DD-RSH-CAM with spin-orbit coupling run on TlBiO2 (P21/m, monoclinic) finished: computed excess of the least direct gap over the band gap by DD-RSH-CAM = 0.82 eV
r²SCAN run on Na2Pd2In (C2/c), no spin finished: density = 5.60 g/cm³, cohesive energy = 2.82 eV/atom, states at Fermi level = 0.34 per eV per atom